First-principles data

Task: estimate the TASK on r2SCAN geometries result for c-BN:Se (F-43m) with Se_N on 6.25% of N sites, 5.3×10²¹ cm⁻³ (neutral dopants in a periodic supercell, undoped r2SCAN lattice parameters, without SOC) (remark: the same calculation in HSE06 missed its lab check; the Fermi level is uncertain).
Answer: EF − EV 5.651 eV